Q: What does DFT-PBEsol give for Mn2FeGa7N10 (P-4m2)?
A: The shear modulus G is 87 GPa and the E-modulus is 227 GPa.